First-principles data

With r2SCAN, we obtain for SnSi3C2Ge2 (Cm) ((001) in-plane biaxial strain of -1%) a unit-cell edge length a of 11.52 Å, a lattice parameter b of 3.584 Å, a cell length c of 6.368 Å, a mass density of 4.756 g/cm³, an average nearest-neighbor distance ⟨d_NN⟩ of 2.051 Å and a smallest first-neighbour distance of silicon of 1.884 Å.